Calculations on the initial uptake of dicarbonyl(cyclopentadienyl)cobalt with no inhibitor on TiN(111) bearing a full monolayer of O on the next N sites, one third of them capped with H, vs. amorphous SiO₂ at 4.1 OH/nm² (precursor at 10 Pa) with transition-state theory on rev-vdW-DF2//r²SCAN+rVV10 (no better than guessing on published processes) (remark: this method missed its lab check on sticking probabilities; first steps on ideal surfaces, not a film's selectivity; one patch of a glass that a learned potential made; the slab has a lower form; this approach missed its lab check on selectivity; uptake on SiO2 may be too low; uptake on oxidised TiN is rough) yield a log10 of the uptake rate on oxidised TiN over that on SiO2 (150 °C) of 7.2, a log10 of the uptake rate on oxidised TiN over that on SiO2 (250 °C) of 6.9 and a log10 of the uptake rate on oxidised TiN over that on SiO2 (350 °C) of 6.7.